Calculated properties

r²SCAN gives SnF₂ (space group No. 136) (remark: doubtful: it includes the strain energy of another functional's geometry) an E − E(P212121) of 178.9 meV per atom.
SevenNet-0 (machine-learned potential) gives TeO₂ (space group No. 96) an E − E(P212121) of 6.27 meV per atom.
LDA gives alpha-quartz SiO₂ (space group No. 154) (remark: doubtful: it includes the strain energy of another functional's geometry) an E − E(P212121) of -11.01 meV per atom.